DFT results

compound; space group; functional; remark; reaction energy for F₂ evolution [eV per molecule]
BeMnF₆; Cc; r2SCAN; the crystal is unstable; 2.86
Ag₃F₈; P2₁/c; r2SCAN; -; 1.34